formula, symmetry, measured, theory, result
technetium iron silicide Tc2FeSi, Fm-3m, -, DFT (r2SCAN), largest atomic moment 2.64 μB; magnetisation 0.00 T; size of the spin polarisation at Fermi level 0.0 %; lead of parallel spins over the best other order -17 meV per magnetic atom
thallium iron chromium fluoride TlFeCrF6, I-4m2, -, r²SCAN+U, density 5.41 g/cm³; energy above competing phases 42 meV/atom
CsBa2BrCl4, I4/mcm, -, r²SCAN+rVV10, magnetic moment 0.00 μB per atom
lead fluoride PbF4, I41/a, -, hybrid DFT (HSE06), computed band gap 3.69 eV
cerium nickel phosphide CeNi2P2, I4/mmm, -, DFT (PBEsol), "log10 of the Kondo temperature in K 3.3; share of the time for which Ce's 4f shell is empty, in the Kondo model 27 %; mean strength of the 4f shell's mixing over the 3 eV below the Fermi level 128 meV"
Mn3NiZnAl, P3m1, -, DFT (r2SCAN), formation energy -0.21 eV per atom
Mn3V2SbO12, Cc, -, a test of r²SCAN+U's magnetic order (no splitting calculated), mean altermagnetic splitting in HSE06 0.000 eV
rubidium zinc sulfide Rb2Zn3S4, Ibam, -, r²SCAN+rVV10, density 3.90 g/cm³; energy above competing phases -28 meV/atom; cohesive energy 3.27 eV/atom
indium tungsten oxide In2WO6, P21212, -, DFT (r2SCAN), density 7.61 g/cm³; energy above competing phases 16 meV/atom; cohesive energy 5.35 eV/atom
Li3Fe3Te2O12, P1, -, r²SCAN+U, formation energy -1.67 eV per atom
lithium aluminum fluoride Li3AlF6, C2/m, "Li3AlF6 (rhomb): formation enthalpy -3376.5 kJ/mol, or -3.4995 eV/atom (298 K)", DFT (r2SCAN), formation energy -3.43 eV per atom
2H-PbI2, P-3m1, -, an optimally tuned hybrid (PBE-based), tuned share of exact exchange at short range 35.2 %; spread of the Wannier function that it's tuned on 3.67 Å²
NaBe2(BO3)F2, C2, -, hybrid DFT (HSE06), volume 11.3 Å³ per atom
BaZnAsF, P4/nmm, -, hybrid DFT (HSE06), computed least direct gap 1.00 eV
lanthanum tantalum oxide LaTaO4, I41/a, -, DFT (PBE), density 7.36 g/cm³; energy above competing phases 6 meV/atom; cohesive energy 7.37 eV/atom
intermetallic Cs5InSn3, P21/m, -, hybrid DFT (HSE06), computed least direct gap 0.78 eV